First-principles data

Compound; System; Method; Remark; Minimum incident He ion energy to reach the recoil threshold [eV]; Minimum incident Ne ion energy to reach the recoil threshold [eV]; Minimum incident Ar ion energy to reach the recoil threshold [eV]; Minimum incident Kr ion energy to reach the recoil threshold [eV]; Minimum incident Xe ion energy to reach the recoil threshold [eV]; Lowest primary electron energy able to impart the threshold recoil [keV]
bare bixbyite In2O3(111); recoil ejection of O from the surface, 1.78 nm² slab at 0 K, outermost O launched along the outward normal, 3 bonds to substrate In; r²SCAN molecular dynamics; "not checked against measurements; not converged with the k-mesh; from the kinematics of one elastic head-on hit from behind, so not a sputtering threshold"; 9.96; 6.46; 7.81; 11.8; 16.5; 44.6
aluminum (111) (clean starting surface, added chlorine coverage 10.9 nm⁻²); recoil ejection of Cl from the surface, Cl recoil perpendicular to and away from the surface, outermost site, 1 Cl–Al surface bond, cell area 0.83 nm², 0 K; r²SCAN molecular dynamics; "this method missed its lab check on differences between elements' cohesive energies; from the kinematics of one elastic head-on hit from behind, so not a sputtering threshold"; 18.0; 7.08; 6.57; 7.83; 9.78; 96.6
fluorinated monoclinic HfO2(001), with 7.6 bridging F per nm², then modified (added HF: 0.9 per nm²); recoil ejection of H from the surface, 1.06 nm² slab at 0 K, H launched along the outward normal from 0.04 Å below the top atom, 1 bond to substrate O; r²SCAN molecular dynamics; "not checked against measurements; from the kinematics of one elastic head-on hit from behind, so not a sputtering threshold"; 8.61; 30.5; 57.6; 118; 183; 2.54
initially bare Mo(100), then modified (added F: 7.6 per nm²); recoil ejection of F from the surface, kick along the outward normal to the F atom, which has 2 F-Mo bonds to the surface and lies 0.01 Å below the highest atom, 0.79 nm² cell at 0 K; r²SCAN molecular dynamics; "this method missed its lab check on differences between elements' cohesive energies; the fragment may still share charge with the slab where its flight was stopped; from the kinematics of one elastic head-on hit from behind, so not a sputtering threshold"; 10.1; 5.82; 6.65; 9.64; 13.2; 48.1